Calculated properties

amorphous In-Ga-Zn oxide (In:Ga:Zn = 1:1:4), O atom (bonded to 1 Ga and 3 Zn; 3.53 Å from the defect) at interstitial H (charge -1; as a hydroxyl; nearest metals Zn at 2.3 Å, In at 2.6 Å, Ga at 2.7 Å, In at 2.8 Å and Ga at 2.8 Å)
functional: r²SCAN
remark: such values missed their lab check; a learned potential made the glass; it may ionize in a larger cell; metals trap two of the electrons, and in HSE06 such forms are almost never as stable as charge +1
oxygen-17 quadrupolar coupling C_Q: 1.94 MHz
electric field gradient asymmetry parameter: 0.26

amorphous InGaZnO4 (cooled at 270 K/ps), O atom (bonded to 1 Ga and 3 Zn; 2.56 Å from the defect) at an O vacancy (charge +2; the missing O was bonded to 1 In, 1 Ga and 1 Zn; nearest metals Zn at 1.7 Å, In at 2.1 Å, Ga at 2.9 Å, Zn at 3.2 Å and Zn at 3.5 Å)
functional: LAK on r2SCAN geometries
remark: such values missed their lab check; a learned potential made the glass; includes a lasting rearrangement of the glass
oxygen-17 quadrupolar coupling C_Q: 1.23 MHz

a-InGaZnO (In:Ga:Zn = 1:3:2), O atom (bonded to 1 In, 1 Ga and 1 Zn; 3.08 Å from the defect) at an O vacancy (charge 0; the missing O was bonded to 2 In, 1 Ga and 1 Zn; nearest metals In at 1.4 Å, Ga at 1.6 Å, In at 2.5 Å, Zn at 2.6 Å and Ga at 3.7 Å)
functional: HSE06 on r2SCAN geometries
remark: such values missed their lab check; a learned potential made the glass
oxygen-17 quadrupolar coupling C_Q: 4.63 MHz

a-InGaZnO (In:Ga:Zn = 1:1:2), O atom (bonded to 1 In, 1 Ga and 2 Zn; 3.95 Å from the defect) at interstitial H (charge -1; as a hydroxyl; nearest metals In at 2.5 Å, In at 2.6 Å, Zn at 2.6 Å, Zn at 2.8 Å and In at 2.9 Å)
functional: LAK on r2SCAN geometries
remark: such values missed their lab check; a learned potential made the glass; metals trap two of the electrons, and in HSE06 such forms are almost never as stable as charge +1
oxygen-17 quadrupolar coupling C_Q: 2.63 MHz